Simulation summary

(0 1 0) Y₂CrMnO₆ surface (P2₁/c), 8.5 Å slab by hybrid DFT (HSE06) (remark: not the ground state) → ionization energy 5.86 eV
imiterite (Ag₂HgS₂) (P2₁/c), (0 1 0) facet, 3.9 Å slab by PBEsol+D3(BJ) → ionization energy 5.11 eV
In2NAs (Pmc21), (110) surface, 16.9 Å film by BEEF-vdW → ionization energy 5.10 eV
dicalcium plumbide (Ca₂Pb) (Pnma), (1 0 0) facet, 11.0 Å slab by vdW-DF2 → ionization energy 3.20 eV
(0 1 0) KAuCdS₂ surface (P2/c), 16.0 Å slab by hybrid DFT (HSE06) → ionization energy 5.47 eV
Ba2MgF6 (I4/mmm), (100) surface, 8.0 Å film by WC → ionization energy 7.04 eV
BaBePH (P3m1), (11-20) surface, 17.9 Å film by vdW-DF3-opt1 → ionization energy 3.88 eV
Rb5Cl4I (C2/m), (110) surface, 13.4 Å film by DFT (PBEsol) → ionization energy 5.36 eV
(1 0 0) CdZn₂O₃ surface (I4̄m2), 5.0 Å slab by DFT (r2SCAN) → ionization energy 5.63 eV
Ca₄GeS₅, (100)-oriented slab, approximately 9 Å thick, indexed in the ordered unit cell, with Pb on the outermost Ca sites by HSEsol → ionization energy 4.78 eV
(0 1 0) MgBe₂S₃ surface (Cc), 16.4 Å slab by hybrid DFT (HSE06) → ionization energy 6.76 eV
CaSn2Te3 (P-3m1), (10-10) surface, 11.6 Å film by DFT (r2SCAN) → ionization energy 4.94 eV
(0 0 1) LaAuS₂ surface (Pmma), 17.3 Å slab by HISS → ionization energy 5.20 eV
(1 1 0) CsKPdH₂ surface (I4mm), 9.0 Å slab by DFT (r2SCAN) → ionization energy 3.02 eV
(112̄0) CdInSbSe surface (R3m), 13.4 Å slab by DFT (PBEsol) → ionization energy 4.94 eV
(0 1 0) V₂Ti₂O₇ surface (P1̄), 10.0 Å slab by HSEsol → ionization energy 6.90 eV
(1 1 0) La₂YCu₃O₆ surface (C2/m), 7.2 Å slab by DFT-LDA → ionization energy 4.37 eV
SrV3O8 (C2/m), (110) surface, 9.3 Å film by DFT (r2SCAN) → ionization energy 5.57 eV
(112̄0) GaAlBi₂ surface (R3m), 9.0 Å slab by DFT (r2SCAN) → ionization energy 4.36 eV
(1 0 0) GaB₄As₅ surface (Imm2), 5.2 Å slab by LAK → ionization energy 5.52 eV
Na6OTe2 (P-3m1), (10-10) surface, 17.6 Å film by HSE12s → ionization energy 4.91 eV
(1 0 0) K₂HOBr surface (P2₁/m), 19.0 Å slab by WC → ionization energy 4.48 eV
14H-lead iodide, two-dimensional (2D) nanosheet, 2L by hybrid DFT (HSE06) → ionization energy 6.83 eV
(1 0 0) KO₃I surface (P2₁/m), 8.3 Å slab by WC → ionization energy 6.29 eV
Ga4AlAs3Sb2 (R3m), (11-20) surface, 6.2 Å film by DFT (PBEsol) → ionization energy 4.92 eV
Rb2NaMnF6, (100) film, about 12 Å thick, with H for the outermost F by HSE12 → ionization energy 4.97 eV
(0 1 0) double perovskite Ca₂AlTaO₆ surface, 8.1 Å slab by DFT (r2SCAN) → ionization energy 6.11 eV
(1 0 0) Hg₃Zn₂Te₅ surface (Imm2), 4.5 Å slab by HSE12 → ionization energy 5.76 eV
ZrTi₂SnSe₈, neutral Se vacancy (next to 1 Sn and 2 Ti) in a sheet, cell size N_atoms = 24 by DFT (r2SCAN) (remark: doubtful) → ionization energy 5.82 eV
(0 1 0) SrZrPdTe₃ surface (P2₁/m), 4.1 Å slab by DFT-LDA → ionization energy 4.99 eV
lead iron tantalate (Pb₂FeTaO₆) (I4/m), (1 0 0) facet, 5.6 Å slab by DFT (PBEsol) (remark: not the ground state) → ionization energy 3.94 eV
zinc selenide (ZnSe) (R3m), (112̄0) facet, 8.0 Å slab by DFT-LDA → ionization energy 6.15 eV; vs experimental value: ZnSe (F-43m): ionisation energy 6.7 eV (approximate value)